First-principles data

Q: What does rVV10 give for Sr3CaCl8 (space group Pm-3m)?
A: The m_e* is 0.49 m0.

Task: estimate the PET-MAD-S 1.6+D3(BJ) (machine-learned potential) result for Fr3YF6 (space group I4/m).
Answer: average volume per atom 25.4 Å^3/atom

Task: estimate the PET-OMat-S (machine-learned potential) result for CoPd5 (space group P-62m) (+2.25% biaxial strain in the (10-10) plane) (remark: without LO-TO splitting).
Answer: highest-frequency Γ mode without LO–TO splitting 194 cm^-1

Experiment gives AuGa (B31, Pnma) a band gap of 0 eV (a metal, no gap).
Q: What does HSE06 give for AuGa (space group P-6m2)?
A: The calculated bandgap is 0.00 eV.

Q: What does r2SCAN give for Au2In2SnSb (space group P-4m2)?
A: The (ρλ)_c is 13.34 10⁻¹⁶ Ω m².

Q: What does HSE06 give for LiRh2Mg (space group Fm-3m)?
A: The stiffness matrix element C44 is 59.76 GPa and the Poisson's ratio ν_H in the Hill approximation is 0.311.

Task: estimate the r2SCAN result for La2AgAuIn2Ga4 (space group C2) (+1.6% biaxial strain in the (001) plane, other dimensions held).
Answer: lowest zone-center optical phonon frequency (negative if imaginary) 42.10 cm^-1

Task: estimate the LDA result for Mg6TeS5 (space group Cm) (remark: doubtful: it includes the strain energy of another functional's geometry).
Answer: energy of mixing ΔE_mix (reference states: MgTe and MgS, both in space group R-3m) 8.327 meV per atom

Task: estimate the rVV10 result for C2HgN2Se2 (space group P21/c) (remark: without LO-TO splitting).
Answer: highest-frequency Γ mode without LO–TO splitting 2108 cm^-1

Q: What does SCAN+rVV10 give for zirconium disulfide (space group P21/c)?
A: The average volume per atom is 20.4 Å^3/atom.

In experiments on unstrained TiO2 (brookite, Pbca), the band gap is 3.2 eV (direct).
Task: estimate the GFN1-xTB (tight binding) result for brookite TiO2 (space group Pbca) (+1.6% uniaxial strain along [001], other dimensions held).
Answer: calculated E_g^dir 2.129 eV

Task: estimate the r2SCAN result for LaFeF6 (space group Fm-3m) (-0.8% biaxial strain in the (110) plane).
Answer: magnetic moment per atom 0.62 μB/atom

Q: What does PET-MAD-S 1.6 (machine-learned potential) give for SrGeTe2 (space group R-3m)?
A: The polycrystalline shear modulus in the Voigt-Reuss-Hill approximation is 26.03 GPa, the aggregate Young's modulus Y (VRH) is 64.86 GPa, the stiffness matrix element C11 is 72.23 GPa, the stiffness matrix element C12 is 19.67 GPa, the stiffness matrix element C13 is 32.00 GPa and the stiffness matrix element C33 is 72.66 GPa.

Task: estimate the HSE06 result for CdSn3Te4 (space group P4/mmm).
Answer: ΔH_f -0.30 eV/atom

Q: What does r2SCAN give for Cs2PbClBr5 (space group I4mm) (remark: doubtful)?
A: The harmonic mean of the directional hole effective masses is 1.236 m0.

Task: estimate the PET-OMAD-S (machine-learned potential) result for L12 NbRu3 (space group Pm-3m) (-1% uniaxial strain along [001]).
Answer: strain energy E_s 0.927 meV per atom and uniaxial stress σ (positive in tension) -2.089 GPa